mBEEF gives Mn2IrIn [F-43m] (remark: not the ground state) a density of states N(E) averaged over approximately EF ± 0.2 eV of 0.323 states/eV per atom, a mean Fermi speed of 5.726 10⁵ m/s, a degree of spin polarisation around EF of 30.27 % and a maximum site-projected spin moment of 4.027 Bohr magnetons.
r²SCAN predicts that Ac4N2TeSeI2 [Cm] has an average volume per atom of 33.7 Å³/atom.
PBEsol+DMFT gives Mo2P3 [P-6m2] (+0.75% biaxial strain in the (0001) plane) a largest persistent d-electron local moment in the paramagnet of 0.036 Bohr magnetons, a largest instantaneous d-shell magnetic moment of 1.730 Bohr magnetons and a ratio of the quasiparticle effective mass to the band mass of 1.087.
HSE predicts that Al3Cu2Rh [Cmmm] (remark: doubtful: it includes the strain energy of another functional's geometry) has a formation energy from the elements of -0.62 eV atom⁻¹.
SevenNet-l3i5 (machine-learned potential) gives WTa2Ti [P4/mmm] a compression modulus of 182 GPa.
PET-OMAD-S (machine-learned potential) predicts that rock salt MgSe [Fm-3m] (+3.6% shear strain between [110] and [001]) has an energy difference ΔE with respect to the unstrained lattice of 3.269 meV atom⁻¹ and a τ of 1.437 GPa.
MACE-MPA-0 (machine-learned potential) gives MgCdInBi [Pmmm] (-2.4% uniaxial strain along [001]) (remark: doubtful: it relaxed to a cell whose proportions differ from the given one's by over 8%) an energy difference ΔE with respect to the unstrained lattice of 0.895 meV atom⁻¹ and a uniaxial stress (tension positive) of -0.425 GPa.
r²SCAN gives Bi4AgAu [P4/mmm] (remark: without LO-TO splitting) a highest optical phonon frequency at Γ of 98 cm⁻¹.
SevenNet-l3i5 (machine-learned potential) predicts that InZrLiCa [F-43m] has a min. optical phonon freq. at Γ (imag. as negative) of 96.00 cm⁻¹.
DFT-LDA gives NbTa2VC4 [Pmmm] a density of states N(E) averaged over approximately EF ± 0.2 eV of 0.410 states/eV per atom.
r²SCAN gives AuV [P4/nmm] (at 16 GPa) (remark: without LO-TO splitting) a highest optical phonon frequency at Γ of 320 cm⁻¹.
HSE06+D3(BJ) predicts that InScS3 [Cmc21] has a formation energy from the elements of -1.53 eV atom⁻¹.